Computed values

Mg1 Rh2 Y3 (space group P4/mmm) by r2SCAN meta-GGA -> partial DOS of Y 4d states at EF per eV and Y atom 0.55, partial DOS of Rh 4d states at EF per eV and Rh atom 0.48
Hf2 Rh5 Ta1 (space group Pbam) by r2SCAN meta-GGA -> partial DOS of Hf 5d states at EF per eV and Hf atom 0.19, partial DOS of Ta 5d states at EF per eV and Ta atom 0.46, partial DOS of Rh 4d states at EF per eV and Rh atom 0.25
Ca1 In5 S8 (space group F-43m) by r2SCAN+rVV10 -> partial DOS of Ca 3d states at EF per eV and Ca atom 0.096, partial DOS of In 5s states at EF per eV and In atom 0.24, partial DOS of In 5p states at EF per eV and In atom 0.084, partial DOS of S 3p states at EF per eV and S atom 0.11
YSc2ZrO (space group P4/mmm) by r2SCAN meta-GGA -> partial DOS of Y 4d states at EF per eV and Y atom 0.73, partial DOS of Sc 3d states at EF per eV and Sc atom 0.72, partial DOS of Zr 4d states at EF per eV and Zr atom 1.25, partial DOS of O 2p states at EF per eV and O atom 0.027
ZrCr2CP (space group Cmcm) by r2SCAN meta-GGA -> partial DOS of Zr 4d states at EF per eV and Zr atom 0.46, partial DOS of Cr 3d states at EF per eV and Cr atom 0.68, partial DOS of C 2p states at EF per eV and C atom 0.061, partial DOS of P 3p states at EF per eV and P atom 0.068
Ga4 In1 Pt3 Sr2 (space group P-4m2) by r2SCAN meta-GGA -> partial DOS of Sr 4d states at EF per eV and Sr atom 0.47, partial DOS of Pt 5d states at EF per eV and Pt atom 0.30, partial DOS of In 5s states at EF per eV and In atom 0.039, partial DOS of In 5p states at EF per eV and In atom 0.26, partial DOS of Ga 4s states at EF per eV and Ga atom 0.048, partial DOS of Ga 4p states at EF per eV and Ga atom 0.53
B1 Ca1 Mg1 Ni3 (space group P6/mmm) by r2SCAN meta-GGA -> partial DOS of Ca 3d states at EF per eV and Ca atom 0.28, partial DOS of Ni 3d states at EF per eV and Ni atom 0.37, partial DOS of B 2p states at EF per eV and B atom 0.38
Au1 Cu2 Sc4 Zn1 (space group R-3m) by r2SCAN meta-GGA -> partial DOS of Sc 3d states at EF per eV and Sc atom 0.89, partial DOS of Cu 3d states at EF per eV and Cu atom 0.12, partial DOS of Au 5d states at EF per eV and Au atom 0.082, partial DOS of Zn 3d states at EF per eV and Zn atom 0.017
1H-CaAlSi by r2SCAN meta-GGA -> partial DOS of Ca 3d states at EF per eV and Ca atom 0.44, partial DOS of Al 3p states at EF per eV and Al atom 0.23, partial DOS of Si 3p states at EF per eV and Si atom 0.16
Ca2 Ge3 Mg1 Pt4 (space group P-4m2) by r2SCAN meta-GGA -> partial DOS of Ca 3d states at EF per eV and Ca atom 0.39, partial DOS of Pt 5d states at EF per eV and Pt atom 0.49, partial DOS of Ge 4s states at EF per eV and Ge atom 0.044, partial DOS of Ge 4p states at EF per eV and Ge atom 0.61
MgHf2Pt9 (space group P4/mmm) by r2SCAN meta-GGA -> partial DOS of Hf 5d states at EF per eV and Hf atom 0.14, partial DOS of Pt 5d states at EF per eV and Pt atom 0.62
Co2 La2 Ni1 (space group C2/m) by r2SCAN meta-GGA -> partial DOS of La 5d states at EF per eV and La atom 0.54, partial DOS of La 4f states at EF per eV and La atom 0.077, partial DOS of Co 3d states at EF per eV and Co atom 0.51, partial DOS of Ni 3d states at EF per eV and Ni atom 0.48
Pd1 Ru2 Y4 (space group R-3m) by r2SCAN meta-GGA -> partial DOS of Y 4d states at EF per eV and Y atom 0.45, partial DOS of Ru 4d states at EF per eV and Ru atom 0.25, partial DOS of Pd 4d states at EF per eV and Pd atom 0.10
As2 Pt1 Te3 Y6 (space group C2/m) by r2SCAN+rVV10 -> partial DOS of Y 4d states at EF per eV and Y atom 0.66, partial DOS of Pt 5d states at EF per eV and Pt atom 0.090, partial DOS of As 4s states at EF per eV and As atom 0.003, partial DOS of As 4p states at EF per eV and As atom 0.067, partial DOS of Te 5s states at EF per eV and Te atom 0.006, partial DOS of Te 5p states at EF per eV and Te atom 0.090
B2 Er1 Fe2 (space group I4/mmm) by r2SCAN meta-GGA -> partial DOS of Er 5d states at EF per eV and Er atom 0.29, partial DOS of Fe 3d states at EF per eV and Fe atom 0.35, partial DOS of B 2p states at EF per eV and B atom 0.18
As2 C2 Ti3 V1 (space group P3m1) by r2SCAN meta-GGA -> partial DOS of Ti 3d states at EF per eV and Ti atom 0.75, partial DOS of V 3d states at EF per eV and V atom 1.04, partial DOS of C 2p states at EF per eV and C atom 0.13, partial DOS of As 4s states at EF per eV and As atom 0.017, partial DOS of As 4p states at EF per eV and As atom 0.50
BaCuN (space group C2/c) by r2SCAN meta-GGA -> partial DOS of Ba 5d states at EF per eV and Ba atom 0.015, partial DOS of Cu 3d states at EF per eV and Cu atom 0.018, partial DOS of N 2p states at EF per eV and N atom 0.035
AuBiSb (space group P213) by r2SCAN+rVV10 -> partial DOS of Au 5d states at EF per eV and Au atom 0.15, partial DOS of Bi 6s states at EF per eV and Bi atom 0.048, partial DOS of Bi 6p states at EF per eV and Bi atom 0.43, partial DOS of Sb 5s states at EF per eV and Sb atom 0.054, partial DOS of Sb 5p states at EF per eV and Sb atom 0.57
Mg3ZnGa3 (space group C2/m) by r2SCAN meta-GGA -> partial DOS of Zn 3d states at EF per eV and Zn atom 0.012, partial DOS of Ga 4s states at EF per eV and Ga atom 0.044, partial DOS of Ga 4p states at EF per eV and Ga atom 0.46
Ba2 Mg1 Sr5 (space group Pbam) by r2SCAN meta-GGA -> partial DOS of Ba 5d states at EF per eV and Ba atom 1.24, partial DOS of Sr 4d states at EF per eV and Sr atom 0.83
Ba1 Ga2 Pd2 Y1 (space group P-3m1) by r2SCAN meta-GGA -> partial DOS of Ba 5d states at EF per eV and Ba atom 0.59, partial DOS of Y 4d states at EF per eV and Y atom 0.72, partial DOS of Pd 4d states at EF per eV and Pd atom 0.23, partial DOS of Ga 4s states at EF per eV and Ga atom 0.031, partial DOS of Ga 4p states at EF per eV and Ga atom 1.05
Cu5 La1 (space group F-43m) by r2SCAN meta-GGA -> partial DOS of La 5d states at EF per eV and La atom 0.72, partial DOS of La 4f states at EF per eV and La atom 0.085, partial DOS of Cu 3d states at EF per eV and Cu atom 0.10
Y5Ga2B8 (space group P4/mbm) by r2SCAN meta-GGA -> partial DOS of Y 4d states at EF per eV and Y atom 0.62, partial DOS of Ga 4s states at EF per eV and Ga atom 0.020, partial DOS of Ga 4p states at EF per eV and Ga atom 0.68, partial DOS of B 2p states at EF per eV and B atom 0.17
TiCu2 (space group I4/mmm) by r2SCAN meta-GGA -> partial DOS of Ti 3d states at EF per eV and Ti atom 0.67, partial DOS of Cu 3d states at EF per eV and Cu atom 0.047